Simulation summary

1. ZrO<sub>2</sub>:Ga (Pca2₁, 6.25% cation-site substitution, 1.56% of O sites vacant for charge balance), (111)-oriented film at 0% biaxial strain, single Zr<sub>30</sub>Ga<sub>2</sub>O<sub>63</sub> special quasirandom structure, lowest unconstrained polarization-switching path found for 32 formula units: r2SCAN+rVV10 (remark: not checked against measurements) switching barrier 23.4 meV per formula unit
2. polar o-Hf<sub>0.5</sub>Zr<sub>0.5</sub>O<sub>2</sub> co-doped on the cation sublattice with La (12.5%) and W (6.25%), no applied stress, one quasirandom Hf<sub>13</sub>Zr<sub>13</sub>La<sub>4</sub>W<sub>2</sub>O<sub>64</sub> supercell, single-domain homogeneous reversal, Pbcm-mediated, O crossing from one side of the cation planes to the other: HSE06 on r2SCAN+rVV10 geometries (remark: not checked against measurements) switching barrier 182.6 meV per formula unit
3. Ca and Si co-doped wurtzite AlN (16.7% and 16.7% of cation sites, respectively), (0001)-oriented film at -1% biaxial strain, single Al<sub>32</sub>Ca<sub>8</sub>Si<sub>8</sub>N<sub>48</sub> special quasirandom structure, lowest unconstrained polarization-switching path found for 48 formula units: DFT-LDA (remark: not checked against measurements) switching barrier 70.0 meV per formula unit
4. wurtzite AlN with Mg on 8.33% of the cation sites and Si on 8.33% of the cation sites, (0001) film at -2% biaxial strain, one quasi-random Al40Mg4Si4N48 cell, lowest unconstrained path found for polarization reversal in 48 formula units: DFT-LDA (remark: not checked against measurements) switching barrier 92.0 meV per formula unit
5. HfO<sub>2</sub>:Lu (Pca2₁, 6.25% cation-site substitution, 1.56% of O sites vacant for charge balance), (111) film, -2% biaxial strain, Hf<sub>30</sub>Lu<sub>2</sub>O<sub>63</sub> SQS cell, homogeneous polarization switching via the tetragonal phase: HSE06 on r2SCAN+rVV10 geometries (remark: not checked against measurements) switching barrier 42.3 meV per formula unit
6. Hf<sub>0.5</sub>Zr<sub>0.5</sub>O<sub>2</sub>:Sr (Pca2₁, 3.12% cation-site substitution, 1.56% of O sites vacant for charge balance), (111)-oriented film at +2% epitaxial strain, biaxial, one Zr<sub>16</sub>Hf<sub>15</sub>SrO<sub>63</sub> special quasirandom structure, uniform switching through the Pbcm phase, oxygen ions passing through the cation planes: DFT (PBEsol) (remark: not checked against measurements) switching barrier 153.4 meV per formula unit, energy of the reversed state relative to the start, with the dopants left in place -0.3 meV per formula unit, spontaneous polarization (half the charge switched along c) 68.7 μC/cm²
7. Pca2₁ HfO<sub>2</sub> with an uncompensated oxygen-vacancy concentration of 3.12% of the O sublattice, (111) film at +2% biaxial strain, Hf32O62 cell, lowest unconstrained path found for polarization reversal in 32 formula units: r2SCAN+rVV10 (remark: not checked against measurements; the saddle is unconfirmed; a path that begins at a vacancy wasn't tried) switching barrier 27.8 meV per formula unit
8. ZrO<sub>2</sub>:Er (Pca2₁, 6.25% cation-site substitution, 1.56% of O sites vacant for charge balance), (111)-oriented film at 0% epitaxial strain, biaxial, one Zr<sub>30</sub>Er<sub>2</sub>O<sub>63</sub> special quasirandom structure, uniform switching in which polar layers become spacers and vice versa: DFT (PBEsol) (remark: not checked against measurements) switching barrier 32.8 meV per formula unit, energy of the reversed state relative to the start, with the dopants left in place 15.3 meV per formula unit, spontaneous polarization (half the charge switched along c) 48.6 μC/cm²
9. HfO<sub>2</sub>:Mg (Pca2₁, 3.12% cation-site substitution, 1.56% of O sites vacant for charge balance), (001)-oriented film at +2% epitaxial strain, biaxial, one Hf<sub>31</sub>MgO<sub>63</sub> special quasirandom structure, uniform switching in which polar layers become spacers and vice versa: r2SCAN+rVV10 (remark: not checked against measurements; the path passes a structure below both polar states) switching barrier 18.3 meV per formula unit
10. wurtzite AlN with Mg on 16.7% of the cation sites and Zr on 16.7% of the cation sites, (0001) film at -2% biaxial strain, one quasi-random Al32Mg8Zr8N48 cell, uniform polarization reversal through the layered hexagonal structure: r2SCAN meta-GGA (remark: not checked against measurements) switching barrier 400.9 meV per formula unit, energy of the reversed state relative to the start, with the dopants left in place -5.3 meV per formula unit, spontaneous polarization (half the charge switched along c) 126.8 μC/cm²
11. ZrO<sub>2</sub>:Lu (Pca2₁, 6.25% cation-site substitution, 1.56% of O sites vacant for charge balance), (001)-oriented film at +2% epitaxial strain, biaxial, one Zr<sub>30</sub>Lu<sub>2</sub>O<sub>63</sub> special quasirandom structure, uniform switching in which polar layers become spacers and vice versa: r2SCAN+rVV10 (remark: not checked against measurements; the path passes a structure below both polar states) switching barrier 19.0 meV per formula unit
12. Ca and Zr co-doped wurtzite AlN (8.33% and 8.33% of cation sites, respectively), (0001) film, +2% biaxial strain, Al<sub>40</sub>Ca<sub>4</sub>Zr<sub>4</sub>N<sub>48</sub> SQS cell, homogeneous polarization switching via the h-BN-like structure: DFT-LDA (remark: not checked against measurements) switching barrier 196.4 meV per formula unit, energy of the reversed state relative to the start, with the dopants left in place 9.9 meV per formula unit, spontaneous polarization (half the charge switched along c) 110.0 μC/cm²
13. polar orthorhombic (Pca21) HfO2 with Se on 3.12% of the anion sites, stress-free, Hf32O62Se2 cell, lowest unconstrained path found for polarization reversal in 32 formula units: DFT (PBEsol) (remark: not checked against measurements; the path passes a structure below both polar states) switching barrier 26.4 meV per formula unit
14. HfO<sub>2</sub>:Y (Pca2₁, 6.25% cation-site substitution, 1.56% of O sites vacant for charge balance), (001)-oriented film at -2% epitaxial strain, biaxial, one Hf<sub>30</sub>Y<sub>2</sub>O<sub>63</sub> special quasirandom structure, uniform switching in which polar layers become spacers and vice versa: DFT-LDA (remark: not checked against measurements) switching barrier 59.7 meV per formula unit, energy of the reversed state relative to the start, with the dopants left in place 24.0 meV per formula unit, spontaneous polarization (half the charge switched along c) 56.0 μC/cm²
15. wurtzite ZnS doped with 25% Cd on the cation sites, stress-free, single Zn<sub>36</sub>Cd<sub>12</sub>S<sub>48</sub> special quasirandom structure, lowest-barrier path found without constraints for polarization reversal in 48 formula units: HSE06 on r2SCAN+rVV10 geometries (remark: not checked against measurements) switching barrier 68.3 meV per formula unit
16. Mg and Ti co-doped wurtzite Al<sub>0.67</sub>Sc<sub>0.33</sub>N (4.17% and 4.17% of cation sites, respectively), cell relaxed to zero stress, single Al<sub>28</sub>Sc<sub>16</sub>Ti<sub>2</sub>Mg<sub>2</sub>N<sub>48</sub> SQS, all units switched together via the layered hexagonal phase: DFT (PBEsol) (remark: not checked against measurements) switching barrier 30.7 meV per formula unit, energy of the reversed state relative to the start, with the dopants left in place 7.0 meV per formula unit, spontaneous polarization (half the charge switched along c) 103.8 μC/cm²
17. Zn and Hf co-doped wurtzite GaN (8.33% and 8.33% of cation sites, respectively), (0001)-oriented film at +2% biaxial strain, single Ga<sub>40</sub>Zn<sub>4</sub>Hf<sub>4</sub>N<sub>48</sub> special quasirandom structure, lowest unconstrained polarization-switching path found for 48 formula units: DFT (PBEsol) (remark: not checked against measurements; a harder search found a lower structure) switching barrier 93.3 meV per formula unit
18. ZrO<sub>2</sub>:Nd (Pca2₁, 6.25% cation-site substitution, 1.56% of O sites vacant for charge balance), (001)-oriented film at +2% epitaxial strain, biaxial, one Zr<sub>30</sub>Nd<sub>2</sub>O<sub>63</sub> special quasirandom structure, uniform switching through the Pbcm phase, oxygen ions passing through the cation planes: HSE06 on r2SCAN+rVV10 geometries (remark: not checked against measurements) switching barrier 173.4 meV per formula unit
19. Hf<sub>0.5</sub>Zr<sub>0.5</sub>O<sub>2</sub> in the polar orthorhombic Pca2_1 structure with La replacing 3.12% and Gd replacing 3.12% of the cations, charge-balanced by vacancies on 1.56% of the O sites, no applied stress, one quasirandom Hf<sub>15</sub>Zr<sub>15</sub>LaGdO<sub>63</sub> supercell, single-domain homogeneous reversal, Pbcm-mediated, O crossing from one side of the cation planes to the other: HSE06 on r2SCAN+rVV10 geometries (remark: not checked against measurements) switching barrier 165.8 meV per formula unit
20. polar orthorhombic (Pca21) Hf0.5Zr0.5O2 with Sc on 12.5% of the cation sites and Mo on 6.25% of the cation sites, stress-free, one quasi-random Hf13Zr13Sc4Mo2O64 cell, lowest unconstrained path found for polarization reversal in 32 formula units: DFT (PBEsol) (remark: not checked against measurements) switching barrier 25.0 meV per formula unit
21. HfO<sub>2</sub>:Tm (Pca2₁, 12.5% cation-site substitution, 3.12% of O sites vacant for charge balance), zero stress, single Hf<sub>28</sub>Tm<sub>4</sub>O<sub>62</sub> SQS, homogeneous polarization switching via the tetragonal phase: DFT (PBEsol) (remark: not checked against measurements) switching barrier 36.5 meV per formula unit, energy of the reversed state relative to the start, with the dopants left in place 31.0 meV per formula unit, spontaneous polarization (half the charge switched along c) 39.0 μC/cm²
22. wurtzite AlN doped with 16.7% Fe on the cation sites, cell relaxed to zero stress, single Al<sub>40</sub>Fe<sub>8</sub>N<sub>48</sub> SQS, all units switched together via the layered hexagonal phase: r2SCAN+rVV10 (remark: not checked against measurements; an electronic state is unsure) switching barrier 199.6 meV per formula unit, energy of the reversed state relative to the start, with the dopants left in place -0.1 meV per formula unit, spontaneous polarization (half the charge switched along c) 125.4 μC/cm²
23. ZrO<sub>2</sub>:Be (Pca2₁, 3.12% cation-site substitution, 1.56% of O sites vacant for charge balance), (001)-oriented film at +2% epitaxial strain, biaxial, one Zr<sub>31</sub>BeO<sub>63</sub> special quasirandom structure, uniform switching in which polar layers become spacers and vice versa: DFT-LDA (remark: not checked against measurements) switching barrier 23.6 meV per formula unit, energy of the reversed state relative to the start, with the dopants left in place 3.0 meV per formula unit, spontaneous polarization (half the charge switched along c) 42.9 μC/cm²
24. polar o-ZrO<sub>2</sub> co-doped with cation-site La (6.25%) and anion-site H (3.12%), fully relaxed at zero stress, one Zr<sub>30</sub>La<sub>2</sub>O<sub>62</sub>H<sub>2</sub> special quasirandom structure, uniform switching path that exchanges the polar and spacer layers: r2SCAN meta-GGA (remark: not checked against measurements) switching barrier 55.8 meV per formula unit, energy of the reversed state relative to the start, with the dopants left in place 32.3 meV per formula unit, spontaneous polarization (half the charge switched along c) 47.2 μC/cm²
25. wurtzite Al<sub>0.67</sub>Sc<sub>0.33</sub>N doped with 16.7% Y on the cation sites, (0001) film, +3% biaxial strain, Al<sub>24</sub>Sc<sub>16</sub>Y<sub>8</sub>N<sub>48</sub> SQS cell, homogeneous polarization switching via the h-BN-like structure: r2SCAN+rVV10 (remark: not checked against measurements) switching barrier 65.5 meV per formula unit, energy of the reversed state relative to the start, with the dopants left in place 1.2 meV per formula unit
26. wurtzite AlN with Mg on 37.5% of the cation sites and W on 12.5% of the cation sites, stress-free, one quasi-random Al24Mg18W6N48 cell, lowest unconstrained path found for polarization reversal in 48 formula units: DFT (PBEsol) (remark: not checked against measurements; a structure has almost no gap, so the k-mesh may be too coarse) switching barrier 28.6 meV per formula unit
27. wurtzite Al0.75Sc0.25N with O on 6.25% of the anion sites and compensating vacancies on 2.08% of the cation sites, (0001) film at -2% biaxial strain, one quasi-random Al35Sc12N45O3 cell, lowest unconstrained path found for polarization reversal in 48 formula units: DFT-LDA (remark: not checked against measurements) switching barrier 76.6 meV per formula unit
28. polar o-ZrO<sub>2</sub> co-doped on the cation sublattice with Al (3.12%) and V (3.12%), fully relaxed at zero stress, one Zr<sub>30</sub>AlVO<sub>64</sub> special quasirandom structure, uniform switching path that exchanges the polar and spacer layers: HSE06 on r2SCAN+rVV10 geometries (remark: not checked against measurements) switching barrier 19.3 meV per formula unit
29. HfO<sub>2</sub>:Gd (Pca2₁, 6.25% cation-site substitution, 1.56% of O sites vacant for charge balance), (111)-oriented film at +3% biaxial strain, single Hf<sub>30</sub>Gd<sub>2</sub>O<sub>63</sub> special quasirandom structure, lowest unconstrained polarization-switching path found for 32 formula units: DFT-LDA (remark: not checked against measurements) switching barrier 20.6 meV per formula unit
30. polar o-HfO<sub>2</sub> co-doped on the cation sublattice with Mg (3.12%) and W (3.12%), no applied stress, one quasirandom Hf<sub>30</sub>MgWO<sub>64</sub> supercell, single-domain homogeneous reversal, Pbcm-mediated, O crossing from one side of the cation planes to the other: DFT-LDA (remark: not checked against measurements) switching barrier 159.8 meV per formula unit, energy of the reversed state relative to the start, with the dopants left in place -0.6 meV per formula unit, spontaneous polarization (half the charge switched along c) 68.2 μC/cm²
31. wurtzite AlN with Si on 6.25% of the cation sites and compensating vacancies on 2.08% of the cation sites, (0001) film at -2% biaxial strain, one quasi-random Al44Si3N48 cell, lowest unconstrained path found for polarization reversal in 48 formula units: r2SCAN+rVV10 (remark: not checked against measurements) switching barrier 79.3 meV per formula unit
32. polar o-ZrO<sub>2</sub> co-doped on the cation sublattice with Ca (3.12%) and Nb (6.25%), no applied stress, one quasirandom Zr<sub>29</sub>Nb<sub>2</sub>CaO<sub>64</sub> supercell, single-domain homogeneous reversal, Pbcm-mediated, O crossing from one side of the cation planes to the other: DFT-LDA (remark: not checked against measurements) switching barrier 126.5 meV per formula unit, energy of the reversed state relative to the start, with the dopants left in place -0.1 meV per formula unit, spontaneous polarization (half the charge switched along c) 65.8 μC/cm²